formula & symmetry & case & functional & remark & result \\
\hline
trigonal Ni$_4$Cu$_3$In$_3$ & P$\bar{3}$m1 & Au$_\text{Cu}$ center (6-fold site), 1 of 9 replaced & r2SCAN-L & - & electronic DOS in a window of about ±0.4 eV centered on the Fermi energy 0.580 states/eV per atom \\
rhombohedral V$_4$Pt(10$\bar{1}$1) slab & R$\bar{3}$m & t$_{film}$ = 3.5 Å & DFT (PBEsol) & - & WF 4.01 eV \\
tetragonal V$_5$RhPt$_4$ & P4/mmm & - & DFT (r2SCAN) & - & electronic DOS in a window of about ±0.2 eV centered on the Fermi energy 0.710 states/eV per atom \\
Ga2SeSTe & #9 & - & DFT (r2SCAN) & - & strong-absorption edge at α = 10 × 10⁴ cm⁻¹ 2.886 eV; reflectivity R(λ = 589 nm) 23.56 %; index of refraction n for 589 nm light 2.887; k (589 nm) 0.000; index of refraction n for 193 nm light 1.992; k (193 nm) 1.982 \\
Tl8Ga & C2/m & - & hybrid DFT (HSE06) & - & atomic volume 29.1 Å3/atom \\
monoclinic TaIrO$_4$(100) slab & C2/m & t$_{film}$ = 17.8 Å & r2SCAN+D3(BJ)-ATM & - & electron affinity χ 5.46 eV \\
Pt5Se7Te3 & P3m1 & - & BEEF-vdW & - & electronic DOS in a window of about ±0.4 eV centered on the Fermi energy 0.328 states/eV per atom \\
cubic W$_3$Cr(110) slab & Fm$\bar{3}$m & t$_{film}$ = 4.4 Å & SCAN+rVV10 & doubtful: it includes the strain energy of another functional's geometry & surface energy γ 3.52 J/m2 \\